formula & case & theory & result \\
\hline
first intermediate in the aqueous cleavage of the Y-O bond of Y(OH)2(H2O)-OY(OH)2(H2O) (a cluster model of Y2O3) by H2O2 (keeping its O-O bond) & 3 further explicit waters, etchant at 1 mol/L, a path on which the metal first binds the new group; at this point: with the bond whole and a new group other than water on the metal & B3LYP-D4/C-PCM & Y-O bond distance (bond to the leaving group) 2.285 Å \\
transition state in the aqueous cleavage of the Y-O bond of YCl2(H2O)-OY(OH)2(H2O) (a cluster model of Y2O3) by OH⁻ & 3 further explicit waters, etchant at 1 mol/L, hydrolysis; at this point: Y-O breaks & B3LYP-D4/C-PCM & Y-O bond distance (bond to the leaving group) 3.480 Å; imaginary frequency magnitude 67 cm-1 \\
Y$_2$O$_3$ model cluster Y(OH)$_2$(H$_2$O)-OY(OH)$_2$(H$_2$O) at the second transition state of its yttrium–oxygen bond scission by H$_3$PO$_4$ in aqueous medium & 3 further explicit waters, etchant at 1 mol/L, a path on which the metal first binds the new group; at this point: H transfer & B3LYP-D4/C-PCM & Y-O bond distance (bond to the leaving group) 2.258 Å; imaginary frequency magnitude 802 cm-1 \\
gaseous YO⁻ & singlet, anion of: yttrium monoxide & ωB97X-D3(BJ) & Y–O distance 1.832 Å \\
fourth transition state in the aqueous cleavage of the Y-O bond of YCl2(H2O)-OY(OH)2(H2O) (a cluster model of Y2O3) by HF2⁻ & 3 further explicit waters, etchant at 1 mol/L, a path on which the metal first binds the new group; at this point: Y-O breaks & B3LYP-D4/C-PCM & Y-O bond distance (bond to the leaving group) 3.289 Å; imaginary frequency magnitude 96 cm-1 \\
second transition state in the aqueous cleavage of the Y-O bond of Y(OH)2(H2O)-OSi(OH)3 (a cluster model of a silicate of Y) by HF with H3O⁺ & 3 further explicit waters, etchant at 1 mol/L, its parts already together, a path on which the metal first binds the new group; at this point: 2 H transfers & B3LYP-D4/C-PCM & Y-O bond distance (bond to the leaving group) 2.369 Å; imaginary frequency magnitude 1007 cm-1 \\
gaseous Y(OMe)3 & - & PBE0-D3(BJ) & Y-O bond length (central atom to ligand) 2.024 Å; intrinsic atomic orbital (IAO) charge of the central Y atom 1.44 e; Q$_{Bader}$ of the central Y 2.24 e \\
the first transition state in the aqueous cleavage of the Y-O bond of Y(OH)2(H2O)-OSi(OH)3 (a cluster model of a silicate of Y) by HF with H3O⁺ & 3 further explicit waters, etchant at 1 mol/L, its parts already together, a path on which the metal first binds the new group; at this point: Y-F forms & B3LYP-D4/C-PCM & Y-O bond distance (bond to the leaving group) 2.175 Å; imaginary frequency magnitude 110 cm-1; internuclear distance of the nascent Y–F bond 2.926 Å; angle between the forming bond and the leaving-group bond 77 ° \\
first transition state for Y–O bond cleavage in Y(OH)F(H$_2$O)-OY(OH)$_2$(H$_2$O) (Y$_2$O$_3$ cluster model) by HCl in water & 3 further explicit waters, etchant at 1 mol/L, its parts already together, a path on which the metal first binds the new group; at this point: Y-Cl forms & B3LYP-D4/C-PCM & Y-O bond distance (bond to the leaving group) 2.235 Å; imaginary frequency magnitude 74 cm-1; internuclear distance of the nascent Y–Cl bond 3.674 Å; angle between the forming bond and the leaving-group bond 63 ° \\
3rd TS of Y-O scission in Y$_2$O$_3$ wet etching (etchant HF, water solvent, cluster model YF$_2$(H$_2$O)-OY(OH)$_2$(H$_2$O)) & 3 further explicit waters, etchant at 1 mol/L, a path on which the metal first binds the new group; at this point: Y-O breaks & B3LYP-D4/C-PCM & Y-O bond distance (bond to the leaving group) 2.949 Å; imaginary frequency magnitude 103 cm-1 \\
second intermediate in the aqueous cleavage of the Y-O bond of YF2(H2O)-OY(OH)2(H2O) (a cluster model of Y2O3) by F⁻ & 3 further explicit waters, etchant at 1 mol/L, a path on which the metal first binds the new group; at this point: with the bond whole and a new group other than water on the metal & B3LYP-D4/C-PCM & Y-O bond distance (bond to the leaving group) 2.549 Å \\
the transition state in the aqueous cleavage of the Y-O bond of Y(OH)F(H2O)-OY(OH)2(H2O) (a cluster model of Y2O3) by water & 3 further explicit waters, in pure water, hydrolysis; at this point: Y-O breaks & B3LYP-D4/C-PCM & Y-O bond distance (bond to the leaving group) 3.115 Å; imaginary frequency magnitude 108 cm-1 \\
transition state in the aqueous cleavage of the Y-O bond of Y(OH)2(H2O)-OY(OH)2(H2O) (a cluster model of Y2O3) by acid hydrolysis with H3O⁺ & 3 further explicit waters, etchant at 1 mol/L, hydrolysis; at this point: Y-O breaks & B3LYP-D4/C-PCM & Y-O bond distance (bond to the leaving group) 3.248 Å; imaginary frequency magnitude 120 cm-1 \\
Y(OH)$_2$(H$_2$O)-OY(OH)$_2$(H$_2$O)(aq) & before any attack on the bond shown by the dash, its lowest tautomer has a proton moved & B3LYP-D4/C-PCM & Y-O bond distance (bond to the leaving group) 2.226 Å \\
first intermediate in the aqueous cleavage of the Y-O bond of Y(OH)2(H2O)-OY(OH)2(H2O) (a cluster model of Y2O3) by HF with H3O⁺ & 3 further explicit waters, etchant at 1 mol/L, its parts already together, a path on which the metal first binds the new group; at this point: with the bond whole and a new group other than water on the metal & B3LYP-D4/C-PCM & Y-O bond distance (bond to the leaving group) 2.287 Å; yttrium–fluorine distance in the new bond 2.118 Å; angle of the new bond relative to the bond to the leaving group 163 ° \\
TS2 structure for aqueous-phase Y–O scission of YCl$_2$(H$_2$O)-OY(OH)$_2$(H$_2$O) (a molecular model of Y$_2$O$_3$) by the HF$_2$⁻ anion & 3 further explicit waters, etchant at 1 mol/L, a path on which the metal first binds the new group; at this point: Y-F forms & B3LYP-D4/C-PCM & Y-O bond distance (bond to the leaving group) 2.257 Å; imaginary frequency magnitude 80 cm-1; internuclear distance of the nascent Y–F bond 3.308 Å; angle between the forming bond and the leaving-group bond 72 ° \\
second transition state in the aqueous cleavage of the Y-O bond of YCl2(H2O)-OY(OH)2(H2O) (a cluster model of Y2O3) by H2O2 (keeping its O-O bond) & 3 further explicit waters, etchant at 1 mol/L, a path on which the metal first binds the new group; at this point: H transfer & B3LYP-D4/C-PCM & Y-O bond distance (bond to the leaving group) 2.278 Å; imaginary frequency magnitude 662 cm-1 \\
the fourth intermediate in the aqueous cleavage of the Y-O bond of Y(OH)2(H2O)-OY(OH)2(H2O) (a cluster model of Y2O3) by H3PO4 & 3 further explicit waters, etchant at 1 mol/L, a path on which the metal first binds the new group; at this point: with the bond whole and a new group other than water on the metal & B3LYP-D4/C-PCM & Y-O bond distance (bond to the leaving group) 2.283 Å \\
the second intermediate in the aqueous cleavage of the Y-O bond of Y(OH)F(H2O)-OY(OH)2(H2O) (a cluster model of Y2O3) by HF & 3 further explicit waters, etchant at 1 mol/L, a path on which the metal first binds the new group; at this point: with the bond whole and a new group other than water on the metal & B3LYP-D4/C-PCM & Y-O bond distance (bond to the leaving group) 2.560 Å \\
first transition state in the aqueous cleavage of the Y-O bond of YF2(H2O)-OY(OH)2(H2O) (a cluster model of Y2O3) by H2O2 (keeping its O-O bond) & 3 further explicit waters, etchant at 1 mol/L, a path on which the metal first binds the new group; at this point: Y-O forms and H transfer & B3LYP-D4/C-PCM & Y-O bond distance (bond to the leaving group) 2.301 Å; imaginary frequency magnitude 76 cm-1; internuclear distance of the nascent Y–O bond 3.372 Å; angle between the forming bond and the leaving-group bond 66 ° \\